[DD-r²SCAN] wurtzite AlN (P63mc), vacancy of Al next to a vacancy of N, net spin 0 μB at charge +2 and 1 μB at charge +1 (remark: the spin is unsure; may be a broken-symmetry spin state; such values missed their lab check): free-to-bound emission linewidth at 0 K (electron capture in charge state +2) = 0.54 eV
[HISS] anatase titania (No. 141), Cr-for-Ti substitution, net spin moment: 2 μB for charge 0, 3 μB for charge -1 (remark: such values missed their lab check): free-to-bound emission linewidth at 0 K (electron capture in charge state 0) = 0.69 eV